low quartz (silicon(IV) oxide), (Ge_Si + Mg_Si) complex, charge -1, spin 1/2, about C1 symmetry, nucleus: Si with 4 O at 1.61 to 1.63 Å, 3.76 Å from the atom with the most spin / PBEsol on HSE06 geometries (remark: HSE06, which gave the structure, may spread the hole too far) / Voronoi atomic spin population ρ 0.002 electrons
monoclinic ZrO2 (P21/c), Li on Zr's site, charge -1 / r²SCAN / q_Bader(Zr) for one atom 3.2 Å from the defect center 2.66 e / q_Bader(Zr) for one atom 3.3 Å from the defect center 2.64 e / average net Bader charge of 2 zirconium atoms at a distance of 3.5 Å from the defect centre 2.66 e / q_Bader(O) for one atom 3.5 Å from the defect center -1.30 e / average net Bader charge of 2 oxygen atoms at a distance of 3.6 Å from the defect centre -1.30 e / q_Bader(Zr) for one atom 3.6 Å from the defect center 2.63 e
formation of CF₃C(O)CC(CF₃)O* and H* from an adsorbed hfac ligand on the Ir(100) facet, hfac: hexafluoroacetylacetonate / harmonic transition-state theory on rev-vdW-DF2 (remark: this method missed its lab check on barriers) / log10(kf/s⁻¹) at 200 °C 5.9 / log10(kf/s⁻¹) at 300 °C 7.2 / log10(kf/s⁻¹) at 400 °C 8.1 / log10 of the reverse rate constant in s⁻¹ at 300 °C, per site at unit coverages 4.1
baddeleyite-type hafnium(IV) oxide, (Sc_Hf + Sn_Hf) complex, charge 0, spin 1/2, about C1 symmetry, nucleus: O with 3 Hf at 2.04 to 2.19 Å, 2.69 Å from the atom with the most spin / DD-PBE0 on HSE06 geometries (remark: the sign means little, as η is near 1) / ¹⁷O quadrupolar coupling constant CQ -1.53 MHz
fourth intermediate in the aqueous cleavage of the Si-O bond of Si(NH2)2(OH)-OSiH3 (a cluster model of silicon oxynitride) by HF with H3PO4, 3 further explicit waters, etchant at 1 mol/L, its parts already together, associative path; at this point: adduct / ωB97M-V/SMD//B3LYP-D4 / bond order (Wiberg) of the Si–O linkage to the departing fragment 0.51 / central Si atomic charge (IAO) 1.83 e / net atomic charge of the leaving O from IAO population analysis -0.99 e / WBI(Si–F, new bond) 0.49
hydroxylated α-Al2O3(0001), with 5.1 terminal OH and 5.1 bridging OH per nm², reaction O-H* + SiH2Cl2 → O-SiH2Cl* + HCl (first ligand exchange), 1.37 nm² cell / r2SCAN+rVV10 / ε_HOMO of the starting slab relative to the vacuum level -7.48 eV / E_LUMO − E_vac of the slab before reaction -1.76 eV / position of the slab's highest filled level on the vacuum scale following the reaction and release of any volatile product -7.45 eV / E_LUMO − E_vac of the slab after reaction, with any gaseous byproduct removed -1.71 eV
amorphous InGaZnO4 of low density (5.24 g/cm³), O atom (neighbours Zn at 1.95 Å (which has 4 O), Zn at 1.98 Å (4 O), In at 2.09 Å (5 O), In at 2.24 Å (6 O)), defect-free, quenched sample 6, 1 eV broadening, energy scale calibrated to ZnO's measured peak / LAK with a full core hole on r2SCAN geometries (remark: such values missed their lab check; a learned potential made the glass) / X-ray absorption onset E_onset at the O K edge (0.25 Mb criterion) 531.85 eV / center of mass of the O K-edge XAS spectrum between 528 and 548 eV 538.50 eV / E_peak (O K-edge XAS, peak 1 of 2) 534.7 eV / photon energy of O K-edge absorption peak 2 of 2 538.2 eV
germanium (Ge), (V_Ge + Fᵢ) complex, at the measured lattice, charge +1, Cs symmetry, local vibrational mode: the only one, mainly a stretch of Ge-F / r²SCAN (remark: the cell may be too small; may depend on the cell's size and k-points) / fraction of the mode's kinetic energy localized on the defect's F atom 0.78 / mode KE fraction on one Ge (1.83 Å from defect F) 0.22 / vibration angle of the defect's F atom from a ⟨111⟩ direction 12 deg
a-SiC:H with 42 at.% H (modeled as Si₄₀C₄₄H₆₀), reaction Si-C + HCl → Si-Cl + H-C of one molecule with one Si-C bond, one typical bond, r(Si–C) = 1.95 Å, CN(attacked Si) = 1 H + 3 C, CN(leaving C) = 4 Si, θ at C = 108°, 109°, 110° relative to the bond / PBE0-D3(BJ) on r2SCAN+rVV10 geometries (remark: barely checked against measurements; the glass is a bond-switching model; probably about 0.2 eV too low, to judge by coupled cluster on molecules; the highest of 2 saddles; a higher saddle may lie on the way) / energy of the activated complex relative to the free gas and the bare glass 2.81 eV / transition-state energy above the molecule's lowest state beside the bond 2.20 eV
NiN on Al-terminated NiAl(100) / rev-vdW-DF2 / shortest adsorbate-to-substrate Ni–Al bond distance 2.32 Å / shortest adsorbate-to-substrate N–Al bond distance 1.86 Å / internal Ni-N bond length of the adsorbate 1.78 Å
fluorinated bixbyite Y2O3(111), with 3.1 F per nm², reaction Y* + 3 F* + 2 HNMe2(g) → Y vacancy + YF(NMe2)2(g) + 2 HF(g) at a top Y atom (originally bonded to 3 O and 3 F), 1.94 nm² cell / HSE06-D3(BJ)//r2SCAN+rVV10 (remark: r2SCAN+rVV10 missed its lab check on which materials etch) / ΔE_rxn per atom removed (overall reaction) 11.26 eV
Al(CH₃)₃* → Al(CH₃)₂* + CH₃* on Al-terminated Al₃Ti(110) with 3.6 N(CH₃)₂ nm⁻² preadsorbed, simulation cell of 1.4 nm² in the surface plane / harmonic transition-state theory on optB88-vdW//rev-vdW-DF2 (remark: the same calculation in rev-vdW-DF2 missed its lab check on clean surfaces' barriers; the layer rearranges into a higher form than its reference, and a lower one may exist; the barrier may be far too high, as the top wasn't joined to the reactant; no saddle, as the path falls straight to the products; further bonds break past the saddle) / log10(sr) at 300 °C, with sr the reactive sticking coefficient without blocking by the layer -10.0
β-gallium sesquioxide, (Li_Ga + Ti_Ga) complex, lowest-energy structure taken separately for each charge / HSE (remark: the supercell may bias an open shell's anisotropy; not checked against measurements) / P_min (q = +1, EF at VBM), lowest principal value of the elastic dipole tensor Pij (P > 0 for expansion) 0.1 eV / elastic dipole tensor, middle principal component, q = +1, EF at VBM, positive if the defect expands the lattice 4.0 eV / largest eigenvalue of the defect force-dipole tensor at charge +1, with the Fermi level at the valence band edge (positive when the defect expands the lattice) 9.4 eV
amorphous Al₃O₃N network, reaction Al-O + H2 → Al-H + H-O of one molecule with one Al-O bond, at one 1.78 Å bond picked for a low product, with the attacked Al bonded to 4 O and 1 N, and the leaving O to 3 Al at angles of 131° and 134° to the bond, in the product / r2SCAN+rVV10 (remark: a learned potential made the glass; other bonds change too; the attacked bond doesn't fully break) / Bader charge on Al at the site of attack 2.49 e / partial charge (Bader) on the leaving O -1.54 e / net atomic charge of the molecule's attacking H from Bader analysis -0.78 e / AIM charge on the hydrogen atom being transferred 0.66 e
hexagonal cobalt metal (Co) (P6₃/mmc), [0001] step on the (10-10) surface, (4-1-30) vicinal slab, no reconstruction, step height 1 layer, terrace width 8.6 Å, short first interlayer spacing on the terrace, second-lowest-energy step-edge termination (PBEsol), minimum coordination number 5 at Co / r2SCAN+rVV10 on rescaled PBEsol geometries (remark: this method missed its lab check; a single point with large forces left, so relaxing it would change the energy) / formation energy per step-edge period 1024 meV / step energy per unit length 255.7 meV/Å
CuBe (Pm-3m), cleavage on the (211) plane, cut between atomic planes 1.09 Å apart, with Cu and Be outermost on both sides / RPBE on rescaled r2SCAN geometries (remark: not checked against measurements) / Griffith work of fracture after relaxation in a 1×1 in-plane cell (both fracture surfaces together) 3.54 J m⁻² / sum of the unrelaxed surface energies of the two cleavage faces (γ1 + γ2) 3.90 J m⁻² / peak cohesive stress in unrelaxed cleavage, approximated by the stress at r2SCAN's peak-stress opening 24.4 GPa